Within r2SCAN+rVV10, an O vacancy near the interface of SiO2 on Si0.25Ge0.75(001) at its own lattice constant (1.4 Å into the amorphous SiO2 from interface 1, total charge 0, reaction: Si-Si + H2 → Si-H + H-Si) (remark: one path at one site in one model; the reactants have a lower arrangement; the products have a lower arrangement; not checked against measurements) is found to have a reaction energy (final less initial state) of 0.73 eV.